DFT results

At the r²SCAN+rVV10 level, the (321) surface of CdAs2 (I4122) shows a surface formation energy of 0.70 J/m².
At the r²SCAN+rVV10 level, the (114) surface of BeHgSn2As4 (I-42m) (remark: may be polar) shows a surface formation energy of 0.77 J/m².
According to r²SCAN+rVV10, the γ-sulfur trioxide trimer (021) surface has a surface formation energy of 0.14 J/m².
According to r²SCAN, from the optical spectrum, Li2Cs2As (R-3m) has a plasma frequency of the Drude term of 1.82 eV.
At the hybrid DFT (HSE06) level, Pt2CuSe4 (P2/m) shows a theoretical direct gap E_g^dir of 0.79 eV.
According to DFT (r2SCAN), W5Ta7 (Cmmm) has a ΔE_f of -0.07 eV atom⁻¹.
According to r²SCAN+rVV10, the MoIn2O6 (110) surface (P42/mnm) has a surface formation energy of 0.96 J/m².
At the r²SCAN+rVV10 level, HgCd4Se5 (R3m) shows an incompressibility of 54 GPa.
According to hybrid DFT (HSE06), CuAu-ordered AlGaN2 has a theoretical direct gap E_g^dir of 4.18 eV, a theoretical band gap including spin-orbit coupling of 4.17 eV, a mass per unit volume of 4.76 g/cm³ and a formation energy with respect to competing phases of 19 meV/atom.
According to DD-r²SCANH with spin-orbit coupling, Ga2SeS (P-3m1) has a lowest direct band-to-band transition energy minus band gap in DD-r2SCANH of 0.15 eV.
At the DFT (r2SCAN) level, Ca5As3 (P63/mcm) (remark: the magnetic order is undecided) shows a magnetic moment per atom of 0.12 μB/atom.
At the DFT (r2SCAN) level, Al3ZnHf2 (R-3m) shows an incompressibility of 128 GPa.
At the r²SCAN+rVV10 level, HgReTi2 (P4/mmm) shows a ΔE_f of -0.34 eV atom⁻¹.
At the r²SCAN+rVV10 level, chalcopyrite-type CuPN2 shows a mass per unit volume of 5.35 g/cm³, a formation energy with respect to competing phases of -14 meV/atom and a cohesive energy per atom of 4.64 eV atom⁻¹.
At the DFT (r2SCAN) level, Na3VO4 (sodium orthovanadate) (I-42m) shows a κ_L along the highest-κ direction at 300 K (r2SCAN, BTE) of 5.25 W/(m·K).
According to r²SCAN+U, MgMnC2O6 (R-3) has a site magnetic moment (max.) of 4.32 μ_B, a volume magnetization μ_0M of 0.00 T and an E(lowest non-FM order) − E(FM) of -1 meV per magnetic atom.
At the r²SCAN+D4, from the Fermi surface level, ZrLiGe (P4/nmm) shows a ⟨ħω_p⟩ of 3.95 eV.
According to DFT (r2SCAN), TiS (titanium monosulfide) (P-6m2) has a square root of the Fermi-surface average of v_F² of 2.60 10⁵ m/s, a ħω_p,a of 1.27 eV, a b-axis plasma frequency of 1.27 eV and a ħω_p,c of 1.41 eV.
According to HSE06+D3, Sr(SH)I (Pnma) has a magnetic moment per atom of 0.00 μB/atom.
At the r²SCAN+rVV10 level, PbCl2-type BaBrCl (Pnma) shows a ΔE_f of -2.75 eV atom⁻¹.
At the DFT (r2SCAN) level, BiGdTe3 (R3m) shows a site magnetic moment (max.) of 7.03 μ_B, a volume magnetization μ_0M of 0.00 T and an E(lowest non-FM order) − E(FM) of -1 meV per magnetic atom.
At the Slack's formula on r²SCAN+rVV10's elastic constants level, ZnCdGe2P4 (I-4) shows a Slack-model lattice thermal conductivity κ_L at 300 K of 9.4 W/(m·K).
At the DFT (r2SCAN) level, the NiNbAs2 (001) surface (Pnma) (without spin polarization) shows a surface formation energy of 1.18 J/m².
At the DFT (r2SCAN) level, the (10-11) surface of Zr2TlC (P63/mmc) shows a surface formation energy of 1.83 J/m².
At the linear response in r²SCAN level, MoP2 (molybdenum diphosphide) (Cmc21) shows an electron-phonon coupling constant λ of 0.18.
At the Meep, on r²SCAN with the gap of HSE06 level, double perovskite barium indium niobate shows a wire-grid polarisation extinction ratio for 248 nm light of 0.3 dB and a WGP transmission T (λ = 248 nm) of 100 %.
At the DFT (r2SCAN) level, the (11-1) surface of pseudowollastonite-type SrGeO3 (C2/c) shows a surface formation energy of 0.76 J/m².
At the DFT (r2SCAN) level, RhThSi3 (I4mm) shows a width of the photon-energy interval showing hyperbolic behaviour of 0.00 eV, a chroma C* of 3, a L* of 78.4, an a* (redness/greenness) of -1, a yellowness (b*) of 3 and a minimum plasma energy over polarizations of 2.82 eV.
At the DD-r²SCANH with spin-orbit coupling level, In2Si2O7 (indium disilicate) (P21/c) shows a theoretical electronic band gap of 6.32 eV.
At the r²SCAN+U level, V6Fe4Mn3O24 (P-1) shows a magnetic moment per atom of 0.00 μB/atom.
At the r²SCAN+rVV10 level, GeSb4S7 (P-3m1) shows a modulus of rigidity (G) of 24 GPa and a Young's modulus of 61 GPa.
At the r²SCAN+rVV10 level, Sc4SbS2 (Cmcm) shows a mass per unit volume of 4.29 g/cm³, a formation energy with respect to competing phases of 17 meV/atom, a cohesive energy per atom of 5.30 eV atom⁻¹ and a DOS at the Fermi level of 0.37 per eV per atom.